Simulation summary

compound & symmetry & theory & enthalpy of formation [eV/atom] \\
\hline
AgPb2IO6 & Pa-3 & r2SCAN+U & -0.82 \\